DFT results

decomposition of adsorbed Ta(CH₃)₂ to adsorbed Ta(CH₂)(CH₃) and adsorbed H on the nitrogen-terminated (10-11) face of ε-TaN / rev-vdW-DF2 (remark: this method missed its lab check) / barrier height from the adsorbed reactant to the transition state: 0.42 eV
Nb₄N₃ (space group No. 139), Pd-for-N substitution, the lowest of the inequivalent sites / r2SCAN meta-GGA / QTAIM atomic charge q(Pd): -1.31 e / Pd site moment, m(Pd): 0 μ_B / trace of the relaxation volume tensor: 14.9 Å³ / minimum Pd-Nb distance: 2.43 Å / minimum Pd-N distance: 3.09 Å
TDMASn precursor on a clean Ti(0001) surface, coverage 0.84 per nm², reacted: split into SnC2H6N (on Ti), C2H5N (on Ti), 3 × H (on Ti), C2H6N (on Ti) and C2H4N (on Ti), 3 Sn-N and 3 C-H bonds opened / r2SCAN+rVV10 (remark: this method missed its lab check; may include a change of the slab's magnetic state; the slab's magnetism is unchecked; the slab's magnetism is probably much exaggerated) / reactive adsorption energy from the gas (negative if exothermic): -11.45 eV
Ti₃SiC₂ (space group No. 194), Hf diffusion by exchange with a vacancy, on Si's site, paired with a vacancy of Si / optB86b-vdW on r2SCAN geometries (remark: the same calculation in r2SCAN missed its lab check; diffusion in real samples may be far faster) / equilibrium-vacancy diffusion activation energy with μ_Si set to bulk Si: 3.34 eV
monoclinic (P21/c) HfO2 with La on 6.25% of the cation sites and V on 6.25% of the cation sites, stress-free, one quasi-random Hf28La2V2O64 cell / DFT-LDA (remark: not checked against measurements) / calculated bandgap energy (counting any defect levels): 1.84 eV
alpha-Al2O3 (space group R-3c), Ru on Al's site, charge -2, spin 1/2, about C1 symmetry, nucleus: Ru with 6 O at 2.10 to 2.30 Å, part of the defect and with the most spin / DD-PBE0 on HSE06 geometries (remark: transition-metal guests' couplings missed their lab check; this charge is never the stable one; the orbital term is left out, and may be large) / ¹⁰¹Ru Fermi-contact hyperfine parameter: 67.9 MHz / ¹⁰¹Ru anisotropic hyperfine constant b (A∥ = a + 2b): -36.0 MHz
gas-phase dissociation MnCp(C2H4)(CO)2 → Mn(C2H4)(CO)2 + Cp / PBE0-D3(BJ)//ωB97X-D3(BJ) (remark: not checked against measurements; the double hybrid and the other functionals disagree) / D_0: 3.36 eV
a single Nb adatom at an A step (with a square microfacet) of Os(0001) / r2SCAN+rVV10 / step-foot site energy referenced to the terrace: -1.501 eV
interstitial H in the Cu(100) subsurface, the most weakly bound atom of an adsorbed layer of 15.4 H atoms/nm² (9 per cell), with the others left on the surface, most stable site up to 2.15 Å deep / RPBE on rescaled rev-vdW-DF2 geometries (remark: the same calculation in rev-vdW-DF2 missed its lab check on pure metals; a host atom moved far off its site; metastable, as a structure with another adatom moved lies lower) / energy with respect to surface-adsorbed H: -0.20 eV
Al₃Sc (space group No. 221), L12 structure, in tension along [221], other stresses relaxed / r2SCAN meta-GGA / ε_trans along [1-10] at ε_axial = +15%: -2.0 % / ε_trans along [1-10] at ε_axial = +17.5%: -2.3 % / ε_trans along [1-10] at ε_axial = +20%: -2.5 % / ε_trans along [1-10] at ε_axial = +22.5%: -0.6 %
BiSbTe₃ (space group No. 10), Ni-for-Bi substitution, an ordered alloy, with the pure elements as reservoirs / rev-vdW-DF2 with HSE06 band edges (remark: an unsure finite-size correction; not checked against measurements) / defect formation energy E^f for a mid-gap Fermi level: 1.10 eV / stable charge state q at midgap E_F: -1 e
In-Ga-O in the amorphous phase (In:Ga at. ratio 2:1), O atom (bonded to 4 In; to 3 In without the defect; 2.67 Å from the defect) at an O vacancy holding two H (charge 0; as two H on metals; the missing O was bonded to 2 In and 1 Ga; nearest metals Ga at 1.9 Å, In at 2.0 Å, In at 2.1 Å, In at 3.4 Å and In at 3.8 Å) / r2SCAN meta-GGA (remark: such values missed their lab check; a learned potential made the glass; the structure isn't a minimum in HSE06; includes a lasting rearrangement of the glass) / nuclear quadrupole coupling constant C_Q of ¹⁷O: 2.45 MHz / EFG asymmetry parameter η: 0.52
fluorinated ZnO(10-10) (wurtzite) with F at 11.9 per nm², O atom (in C5H7O2; bonded to C, and to 2 Zn of the surface) of reacted acetylacetone (enol) (split into C5H7O2 (on Zn) and H (on O)), coverage 0.75 per nm² / HSE06 ΔSCF on r2SCAN+rVV10 geometries (remark: not checked against measurements; the surface is metastable, as it has a lower form; other products may be lower) / core-level shift (CLS) of O 1s with respect to O bound to C in the free acetylacetone molecule: 0.96 eV
monoclinic HfO2 (space group P21/c), Nb on Hf's site next to Sr on Hf's site, charge 0, spin 1/2, about C1 symmetry, nucleus: Nb with 7 O at 1.83 to 2.27 Å, part of the defect, 3.87 Å from the atom with the most spin / r2SCAN on HSE06 geometries (remark: transition-metal guests' couplings missed their lab check; this charge is never the stable one; in a test radical the isotropic part was over 25% off the all-electron value) / A_iso(⁹³Nb): -0.38 MHz / axial part (A∥ − A_iso)/2 of the niobium-93 hyperfine tensor: 0.22 MHz
Ga-Zn-O in the amorphous phase (Ga:Zn at. ratio 1:2), Ga atom (bonded to 4 O; 2.40 Å from the defect) at interstitial H (charge +1; as a hydroxyl; nearest metals Zn at 2.4 Å, Ga at 2.4 Å, Zn at 2.5 Å, Zn at 2.7 Å and Ga at 2.9 Å) / r2SCAN meta-GGA (remark: such values missed their lab check; a learned potential made the glass) / ⁷¹Ga quadrupole coupling constant (C_Q): -21.8 MHz / EFG asymmetry parameter η: 0.12
loss of one H atom from adsorbed CH₃CH₂OH to the Mo(110) surface, leaving CH₃CH₂O* and H*, at a CO precoverage of 10.7 per nm², 1.12 nm² cell / rev-vdW-DF2 (remark: this method missed its lab check on clean surfaces' barriers) / barrier height from the adsorbed reactant to the transition state: 0.47 eV / E_a,rev (from separately adsorbed products): 1.50 eV / ΔE_TS relative to the clean surface (gas-phase reference for both): 0.67 eV
wurtzite GaN (space group No. 186), Ge-for-Ga substitution next to a N-site vacancy, net spin 0 μB at charge +2 and 1 μB at charge +1, in a metastable form at charge +1 / DD-r2SCAN (remark: the pair isn't bound at some charges; such values missed their lab check) / lattice relaxation energy in charge state +2, starting from the relaxed structure of charge state +1: 0.78 eV / Huang–Rhys S of the final charge state +2 after a vertical transition at the geometry of charge state +1: 35 / accepting-mode phonon energy ħΩ for charge state +2, along the +2/+1 configuration coordinate: 19 meV / lattice relaxation energy in charge state +1, starting from the relaxed structure of charge state +2: 0.82 eV / Huang–Rhys S of the final charge state +1 after a vertical transition at the geometry of charge state +2: 34 / accepting-mode phonon energy ħΩ for charge state +1, along the +2/+1 configuration coordinate: 21 meV
TiSi2 (space group Fddd), C54 structure, axes b < a < c, in hydrostatic tension / r2SCAN meta-GGA (remark: not checked against measurements; in r2SCAN an instability sets in before the peak; the crystal gives way abruptly) / theoretical strength in hydrostatic tension at the first true-stress peak: 20.8 GPa / average engineering linear strain at the stress maximum: 9 %
gaseous MnCp(CO)2(NCMe)⁺, doublet, cation of: (acetonitrile)dicarbonyl(cyclopentadienyl)manganese / ωB97X-D3(BJ) / sum of the C and O Hirshfeld spin populations in each carbonyl ligand: 0.00 / acetonitrile ligand Hirshfeld spin population: 0.05
Ge(100)-(2×1) passivated with one H per dimer atom (two per dimer), etch step (*Ge)2(*GeH)GeCl + Cl(g) → (*Ge)2GeCl2 + *GeH• (Cl• breaking the Ge-Ge dimer bond), 1.28 nm² cell / RPBE//r2SCAN+rVV10 (remark: r2SCAN+rVV10 missed its lab check on barriers; a barrierless path may exist; a lower path may exist; its electronic state is in doubt; semilocal DFT tends to lower or remove radicals' barriers; the etchant has already bound at the start; the saddle may be that of another motion; without the halogen atom's spin-orbit coupling) / apparent activation barrier relative to the separated reactants: -1.14 eV
reaction Cu(hfac)2* → Cu(hfac)* + hfac* on Al/Cu-terminated θ-CuAl2(101), hfac: hexafluoroacetylacetonate / harmonic transition-state theory on RPBE//rev-vdW-DF2 (remark: a bond is so stretched that an adsorbate may be little more than its pieces; the program warned about an electronic state; it probably has a faster way to split; no saddle was found on the path; further bonds break past the saddle) / log10 of the forward rate coefficient in s⁻¹ at 200 °C: 11.3 / log10 of the forward rate coefficient in s⁻¹ at 300 °C: 11.7 / log10 of the forward rate coefficient in s⁻¹ at 400 °C: 12.0
CO on Se's site in free-standing monolayer 1T-PtSe2 / HSE06 hybrid DFT (remark: an unsure charge correction; such values missed their lab check) / trap level E_t − E_v (2+/+): -0.36 eV / trap depth E_c − E_t (2+/+): 2.34 eV / ε(+2/+1) vs. vacuum: -6.49 eV
a free-standing (001) film of 6 cation layers cut from polar orthorhombic (Pca21) ZrO2, polar axis c, 1×2 cell, with 2 × (OH⁻ added on the positive face and H⁺ added on the negative face), doped with 1 La for Zr and 1 interstitial H per 53 Å² cell, dopants in the middle layers / PBEsol on r2SCAN+rVV10 geometries (remark: not checked against measurements; includes a rearrangement of a face; sensitive to the arrangement of H; its sign can depend on which middle layer the dopants took) / ΔE_vac(doped) − ΔE_vac(undoped) with ΔE_vac taken as positive minus negative polar face: -1.02 eV
amorphous In-Ga-Zn oxide (In:Ga:Zn = 4:1:1), O atom (bonded to 3 In; 3.76 Å from the defect) at an O vacancy holding one H (charge -1; as H on metal; the missing O was bonded to 2 In, 1 Ga and 1 Zn; nearest metals Zn at 2.0 Å, In at 2.2 Å, In at 2.3 Å, Ga at 2.5 Å and Ga at 3.3 Å) / r2SCAN meta-GGA (remark: not checked against measurements; a learned potential made the glass; it may ionize in a larger cell; metals trap two of the electrons, and in HSE06 such forms are almost never as stable as charge +1; without the cell's charged background, about 0.2 eV higher per unit of positive charge; with the core hole its sign may differ) / initial-state chemical shift of the O 1s binding energy from its mean in the defect-free film: -0.51 eV / initial-state chemical shift of the O 1s XPS binding energy from the same atom's defect-free value: 0.00 eV